First-principles data

| compound | space group | case | method | remark | result |
|---|---|---|---|---|---|
| TlCsF3 | Fm-3m | - | HSE06@PBE | - | calculated smallest direct gap 3.847 eV |
| Ba2CaWO6 (barium calcium tungsten oxide) | I4/m | biaxially strained by -4.5% in the (110) plane, cell otherwise fixed | vdW-DF | doubtful | hole mass (harmonic mean over directions) 2.086 m_e |
| Ga3Al2Sb5 | R3m | at 6 GPa | DFT (PBE) | - | lattice constant a 4.255 Å; lattice constant c 52.05 Å; density 5.322 g/cm³; mean distance to the nearest neighbour 2.602 Å; shortest distance from Ga to its first shell of neighbours 2.597 Å; longest distance from Ga to its first shell of neighbours 2.604 Å |
| Sn6Cu5Au | P-3m1 | under 4 GPa pressure | r2SCAN meta-GGA | - | volume 18.6 Å³ per atom |
| PtZr3Si4 | Pm | - | DFT (PBEsol) | - | volume 16.9 Å³ per atom |
| cubic perovskite NbSrO3 | Pm-3m | - | PBE+U | doubtful | density of states within about 0.2 eV of the Fermi level 0.251 states/eV per atom |
| Ba3ZrHf2O9 | Cmmm | - | DFT (PBE) | doubtful | hole mass (harmonic mean over directions) 1.212 m_e |
| phenacite-type trigermanium tetranitride | - | initially P63/m | PET-OMat-S (machine-learned potential) | - | energy relative to the P31c structure 5.09 meV/atom |
| Pb4CoNd | Cmcm | - | DFT (PBE) | - | lattice constant a 4.561 Å; lattice constant b 19.49 Å; lattice constant c 7.205 Å |
| Ga2STe2 | - | ultrathin sheet | MACE-MPA-0 (machine-learned potential) | - | lowest optical phonon at the zone centre (negative if imaginary) -38.07 cm⁻¹ |
| NbAs (niobium monoarsenide) | I41md | -1.2% (001) biaxial strain | CHGNet 0.3.0 (machine-learned potential) | - | energy relative to the unstrained cell 2.661 meV/atom; mean in-plane stress, positive in tension -1.896 GPa |
| Al2GaScN4 | Pm | - | PET-MAD-S 1.6 (machine-learned potential) | - | formation energy -1.43 eV per atom |